{"formula": "Al15 Fe9 O32", "sg": "C2/m", "case": "N substituting for O (site 11 of 12), 1 out of 32", "xc": "DFT-LDA", "remark": "not the ground state", "density of states within about 0.4 eV of the Fermi level [states/eV per atom]": 0.479, "spin polarisation near the Fermi level [%]": -95.79, "net spin moment of the cell [μB]": 37.98, "largest spin moment on one atom [μB]": 3.756}
{"formula": "Ge1 Ni1 Pd1", "sg": "P6̄2m", "case": "(101̄0) facet, thickness t = 5.4 Å", "xc": "r²SCAN+rVV10", "work function [eV]": 4.69}